compound & space group & functional & result \\
\hline
ZnRbFr2F6 & Fm-3m, cubic & r2SCAN meta-GGA & R at λ = 450 nm 20 %; R at λ = 550 nm 10 %; R at λ = 633 nm 5 %; R at λ = 650 nm 5 % \\
RuMgBa2O6 & Fm-3m, cubic & r2SCAN meta-GGA & mean atomic volume 13.1 Å^3/atom \\
ZnK3F6 & P2_1/c, monoclinic & HSE06 hybrid DFT & size of the largest magnetic moment inside any zinc atomic sphere 0.32 μB; size of the largest magnetic moment inside any fluorine atomic sphere 0.21 μB \\
Pt2Ca3Ge3 & Cmcm, orthorhombic & r2SCAN meta-GGA & wavelength of the reflectance dip 690 nm; dip reflectivity R_dip 38 % \\
Sc4MnRh5 & P4/mmm & r2SCAN meta-GGA & CIE L* 73; a* value 7; b* value 13; CIELAB chroma C* 15 \\
Sn12Cu4Sr & Im-3, cubic & r2SCAN meta-GGA & average atomic basin volume of strontium from Bader analysis 20.6 Å3; average atomic basin volume of copper from Bader analysis 16.5 Å3; average atomic basin volume of tin from Bader analysis 27.1 Å3 \\
Rh2KRb3O6 & C2/m, monoclinic & r2SCAN shifted to the HSE06 gap & refractive index at 589 nm nearly normal to the ab plane 1.67; refractive index at 589 nm in a direction 10° from the a axis 2.12; n (E ∥ b, λ = 589 nm) 3.24 \\
Bi2Ba6SbAs & P2_1/c, monoclinic & r2SCAN+rVV10 & mean atoms-in-molecules (AIM) charge on Ba 1.27 e; mean atoms-in-molecules (AIM) charge on Bi -1.88 e; mean atoms-in-molecules (AIM) charge on Sb -1.90 e; mean atoms-in-molecules (AIM) charge on As -1.93 e \\
La3IrAg & P-1 & r2SCAN meta-GGA & mean atoms-in-molecules (AIM) charge on La 1.12 e; mean atoms-in-molecules (AIM) charge on Ir -2.00 e; mean atoms-in-molecules (AIM) charge on Ag -1.37 e \\
AgGeO5As & C2/c, monoclinic & r2SCAN meta-GGA & elastic modulus c11 164 GPa; elastic modulus c12 86.8 GPa; elastic modulus c13 82.0 GPa; elastic modulus c22 265 GPa; elastic modulus c23 105 GPa; elastic modulus c33 264 GPa \\
RbTlS & P3m1 & r2SCAN+rVV10 & electron effective mass m* 0.31 m₀ \\
CrAg7F12 & R-3, rhombohedral & r2SCAN+U & mean atomic volume 14.6 Å^3/atom \\